Computed values

At the PBEsol on r²SCAN+rVV10 geometries level, a short-circuited metal-insulator-metal stack (metal: Al(111), insulator: wurtzite Al0.67Sc0.33N(0001)) (8 cation planes thick, ordered alloy with zigzag chains of the rarer cation, fcc Al strained to fit the film, abrupt single-domain model) (remark: the same calculation in HSE06 missed its lab check; an electrode reconstructed) shows an EC − EF at the interface that the polarisation points away from of 0.74 eV, an electron SBH at the interface on the head side of the polarization vector of 0.87 eV, a Φp (P pointing away from the interface) of 2.13 eV and a hole injection barrier at the electrode to which the polarization points of 2.00 eV.

At the HSE06 band edges on the r²SCAN+rVV10 line-up level, (001)-oriented polar orthorhombic Hf0.5Zr0.5O2 (space group Pca2_1) between short-circuited (110)-oriented tungsten electrodes (8 cation planes thick, ordered alloy, bcc W strained to fit the film, single domain, polarization counted from cubic fluorite, with Si in place of all the outermost cations at its top interface, polarized away from the top interface) (remark: this method missed its lab check; an interface reacted) shows an EC − EF at the interface that the polarisation points away from of 2.15 eV, an electron SBH at the interface on the head side of the polarization vector of 2.45 eV, a Φp (P pointing away from the interface) of 3.69 eV and a hole injection barrier at the electrode to which the polarization points of 3.40 eV.

At the HSE06 band edges on the r²SCAN+rVV10 line-up level, tetragonal (P4mm) BaTiO3(001) sandwiched between SrO-terminated SrRuO3(001) electrodes under short-circuit conditions (17 cation planes thick, ending in TiO2, cubic perovskite SrRuO3 strained to fit the film, abrupt single-domain model) (remark: this method missed its lab check) shows an EC − EF at the interface that the polarisation points away from of 1.49 eV, an electron SBH at the interface on the head side of the polarization vector of 0.78 eV, a Φp (P pointing away from the interface) of 1.82 eV and a hole injection barrier at the electrode to which the polarization points of 2.53 eV.

According to LDA on r²SCAN+rVV10 geometries, (111)-oriented polar orthorhombic Hf0.5Zr0.5O2 (space group Pca2_1) between short-circuited (0001)-oriented ruthenium electrodes (6 cation planes thick, ordered alloy, hcp Ru strained to fit the film, abrupt single-domain model, polarization counted from cubic fluorite, with 1 O added for each outermost cation at its top interface, polarized away from the top interface) (remark: the same calculation in HSE06 missed its lab check) has an EC − EF at the interface that the polarisation points away from of 2.21 eV, an electron SBH at the interface on the head side of the polarization vector of 1.72 eV, a Φp (P pointing away from the interface) of 1.70 eV and a hole injection barrier at the electrode to which the polarization points of 2.19 eV.

At the spin-polarized r²SCAN+rVV10 on geometries relaxed without spin level, tetragonal (P4mm) PbZr0.5Ti0.5O3(001) sandwiched between RuO2-terminated SrRuO3(001) electrodes under short-circuit conditions (17 cation planes thick, ending in PbO, ordered alloy, cubic perovskite SrRuO3 strained to fit the film, abrupt single-domain model) (remark: the same calculation in HSE06 missed its lab check; sensitive to spin) shows an EC − EF at the interface that the polarisation points away from of 2.01 eV, an electron SBH at the interface on the head side of the polarization vector of 0.56 eV, a Φp (P pointing away from the interface) of 0.82 eV and a hole injection barrier at the electrode to which the polarization points of 2.26 eV.

According to PBEsol with a finer k-mesh on r²SCAN+rVV10 geometries, an MFM capacitor at V = 0 (film: Pca21 Hf0.5Zr0.5O2 (001), both electrodes: TiN (111) with Ti termination) (8 cation planes thick, ordered alloy, at -2% biaxial strain, rock-salt TiN strained to fit the film, abrupt single-domain model, polarization counted from cubic fluorite) (remark: the same calculation in HSE06 missed its lab check) has an EC − EF at the interface that the polarisation points away from of 0.84 eV, an electron SBH at the interface on the head side of the polarization vector of 0.52 eV, a Φp (P pointing away from the interface) of 3.20 eV and a hole injection barrier at the electrode to which the polarization points of 3.53 eV.

According to PBEsol on r²SCAN+rVV10 geometries, a short-circuited metal-insulator-metal stack (metal: Al(111), insulator: wurtzite Ga0.67Sc0.33N(0001)) (8 cation planes thick, ordered alloy with zigzag chains of the rarer cation, fcc Al strained to fit the film, single domain) (remark: the same calculation in HSE06 missed its lab check; an electrode reconstructed; an interface reacted) has an EC − EF at the interface that the polarisation points away from of 0.96 eV, an electron SBH at the interface on the head side of the polarization vector of 1.18 eV, a Φp (P pointing away from the interface) of 2.08 eV and a hole injection barrier at the electrode to which the polarization points of 1.86 eV.

According to PBEsol with a finer k-mesh on r²SCAN+rVV10 geometries, an MFM capacitor at V = 0 (film: Pca21 Hf0.5Zr0.5O2 (001), both electrodes: VN (111) with N termination) (8 cation planes thick, ordered alloy, rock-salt VN strained to fit the film, abrupt single-domain model, polarization counted from cubic fluorite) (remark: the same calculation in HSE06 missed its lab check; an electrode reconstructed; sensitive to spin) has an EC − EF at the interface that the polarisation points away from of 1.69 eV, an electron SBH at the interface on the head side of the polarization vector of 2.64 eV, a Φp (P pointing away from the interface) of 2.42 eV and a hole injection barrier at the electrode to which the polarization points of 1.46 eV.

According to PBEsol on r²SCAN+rVV10 geometries, a shorted capacitor of wurtzite Al0.67Sc0.33N (0001) on Ti-ended TiN(111) and under Al(111) (8 cation planes thick, ordered alloy with zigzag chains of the rarer cation, rock-salt TiN and fcc Al strained to fit the film, abrupt single-domain model, polarized away from the top interface) (remark: the same calculation in HSE06 missed its lab check; the bottom electrode is strained by up to 5.6%; an electrode reconstructed) has an EC − EF at the interface that the polarisation points away from of 0.89 eV, an electron SBH at the interface on the head side of the polarization vector of 1.53 eV, a Φp (P pointing away from the interface) of 2.07 eV and a hole injection barrier at the electrode to which the polarization points of 1.44 eV.

According to r²SCAN+rVV10, ferroelectric orthorhombic (Pca2_1) Hf0.5Zr0.5O2(111) sandwiched between short-circuited Al(111) electrodes (6 cation planes thick, ordered alloy, fcc Al strained to fit the film, abrupt single-domain model, polarization counted from cubic fluorite) (remark: the same calculation in HSE06 missed its lab check) has an EC − EF at the interface that the polarisation points away from of 1.00 eV, an electron SBH at the interface on the head side of the polarization vector of 1.08 eV, a Φp (P pointing away from the interface) of 3.58 eV and a hole injection barrier at the electrode to which the polarization points of 3.51 eV.

At the LDA on r²SCAN+rVV10 geometries level, an MFM capacitor at V = 0 (film: Pca21 Hf0.5Zr0.5O2 (111), both electrodes: MoN (0001) with N termination) (6 cation planes thick, ordered alloy, NiAs-type MoN strained to fit the film, abrupt single-domain model, polarization counted from cubic fluorite) (remark: the same calculation in HSE06 missed its lab check; the electrode is strained by up to 5.4%; an electrode reconstructed) shows an EC − EF at the interface that the polarisation points away from of 2.60 eV, an electron SBH at the interface on the head side of the polarization vector of 2.39 eV, a Φp (P pointing away from the interface) of 1.35 eV and a hole injection barrier at the electrode to which the polarization points of 1.56 eV.

According to r²SCAN+rVV10, a short-circuited Pt(001)/PbTiO3(001)/Pt(001) capacitor with a tetragonal P4mm film (13 cation planes thick, ending in PbO, fcc Pt strained to fit the film, abrupt single-domain model) (remark: the same calculation in HSE06 missed its lab check) has an EC − EF at the interface that the polarisation points away from of 1.27 eV, an electron SBH at the interface on the head side of the polarization vector of 0.92 eV, a Φp (P pointing away from the interface) of 0.77 eV and a hole injection barrier at the electrode to which the polarization points of 1.12 eV.